DFT results

- amorphous TiNbOx (Ti:Nb = 52:48): r²SCAN (remark: a learned potential made the glass) εs 27.437
- amorphous Ge15S68Te17: r²SCAN (remark: a learned potential made the glass) εs 8.095